Computed values

DFT (r2SCAN) gives filled skutterudite YRu4P12 a lowest optical phonon frequency ω_opt(Γ) of 62 cm⁻¹ and a highest Γ-point phonon frequency without LO–TO splitting of 425 cm⁻¹.

r²SCAN+rVV10 predicts that TlLuTe2 in R-3m has a lowest optical phonon frequency ω_opt(Γ) of 43 cm⁻¹ and a phonon ω_max of 160 cm⁻¹.

DFT (PBE) gives rhombohedral Li5Ir2AlSi2 in #166 a lowest optical phonon frequency ω_opt(Γ) of 41 cm⁻¹, a highest Γ-point phonon frequency without LO–TO splitting of 514 cm⁻¹ and a root mean square phonon frequency ω_rms of 309 cm⁻¹.

r²SCAN+rVV10 predicts that BiSbS2I2 in Pmc21 has a lowest optical phonon frequency ω_opt(Γ) of 23 cm⁻¹, an ω_max(Γ) with LO–TO splitting of 321 cm⁻¹ and an average frequency ω_avg of the polar lattice vibrations of 24 cm⁻¹.

r²SCAN+rVV10 predicts that Na2ZnSnS4 in I-4 has a lowest optical phonon frequency ω_opt(Γ) of 89 cm⁻¹, an ω_max(Γ) with LO–TO splitting of 388 cm⁻¹ and an average frequency ω_avg of the polar lattice vibrations of 176 cm⁻¹.

r²SCAN+D4 predicts that LaIO4 in Pc has a lowest optical phonon frequency ω_opt(Γ) of 46 cm⁻¹, an ω_max(Γ) with LO–TO splitting of 818 cm⁻¹ and a minimum eigenvalue of the static dielectric tensor of 13.48.

r²SCAN+rVV10 predicts that trigonal Sr2PbSe3 in #164 has a lowest optical phonon frequency ω_opt(Γ) of 45 cm⁻¹ and an ω_max(Γ) with LO–TO splitting of 201 cm⁻¹.

r²SCAN+rVV10 gives KB2F7 in C2 a lowest optical phonon frequency ω_opt(Γ) of 59 cm⁻¹ and an ω_max(Γ) with LO–TO splitting of 1306 cm⁻¹.

r²SCAN+rVV10 predicts that LuOCl in R-3m has a lowest optical phonon frequency ω_opt(Γ) of 88 cm⁻¹, an ω_max(Γ) with LO–TO splitting of 568 cm⁻¹ and a minimum eigenvalue of the static dielectric tensor of 4.75.

r²SCAN+rVV10 predicts that tetragonal CdZnGeSe4 in #82 has a lowest optical phonon frequency ω_opt(Γ) of 63 cm⁻¹ and an ω_max(Γ) with LO–TO splitting of 297 cm⁻¹.

r²SCAN+rVV10 predicts that cubic KCaF3 has a lowest optical phonon frequency ω_opt(Γ) of -32 cm⁻¹ and an ω_max(Γ) with LO–TO splitting of 540 cm⁻¹.

r²SCAN+rVV10 predicts that cubic TiIrP in #216 has a lowest optical phonon frequency ω_opt(Γ) of 258 cm⁻¹, an ω_max(Γ) with LO–TO splitting of 321 cm⁻¹ and an average frequency ω_avg of the polar lattice vibrations of 261 cm⁻¹.